Calculated properties

| Crystal | System | Theory | Remark | Result |
|---|---|---|---|---|
| SiH3F adsorbed on Ir(211) | - | rev-vdW-DF2 | some starts fell apart, so it may be short-lived | d(F–Si) in the adsorbate 1.64 angstrom; d(Si–H) in the adsorbate 1.49 angstrom |
| amorphous SiO2 with 4.1 Si-CH3 per nm² | surface Si atom (bonded to 4 O, and to O of the adsorbate; 3.3 Å below the adsorbate-free surface's top heavy atom) beside intact adsorbed Hf(OMe)4, coverage 0.69 per nm² | HSE06 ΔSCF on r2SCAN+rVV10 geometries | its lab check passed, but had no case like this; one small patch, and a learned potential made the glass | silicon 2p3/2 ionisation energy referred to the adsorbate-free surface's vacuum level after calibration against a single measured line 108.44 eV; Si 2p3/2 BE shift from the substrate signal 0.33 eV |
| underdense amorphous InGaZnO<sub>4</sub> of density 5.53 g/cm³ | O atom (bonded to 4 Zn; 3.17 Å from the defect) at an O vacancy holding two H (charge +2; as one H on metal and a hydroxyl; the missing O was bonded to 4 In; nearest metals In at 2.3 Å, In at 2.3 Å, In at 2.3 Å, In at 2.6 Å and Ga at 3.6 Å) | HSE06 on r2SCAN geometries | such values missed their lab check; a learned potential made the glass; the sign means little, as η is near 1 | NQCC C_Q for ¹⁷O -2.32 MHz |
| bare m-HfO<sub>2</sub>(-111) surface | ordered monolayer of the alcohol C18H38O (R-OH → RO* + H*, R = octadecyl, H* on a surface anion), 2-molecule cell, 4.58 molecules/nm² | r2SCAN+rVV10 on rev-vdW-DF2 geometries | this kind of calculation missed its lab check; such changes were mostly too negative; protons moved, so the layer isn't quite the equation's product | work function change upon coating (vacuum level shift, no band bending) -1.80 eV |